First-principles data

An In atom (bonded to 6 O at 2.13 to 2.30 Å) in amorphous In-Ga-O with In:Ga = 2:1 (defect-free, melt-quenched sample 5) was studied in HSE06 on r2SCAN geometries (remark: such values missed their lab check, which had only other elements; a learned potential made the glass), where its ¹¹⁵In quadrupolar coupling constant C_Q equals 194 MHz.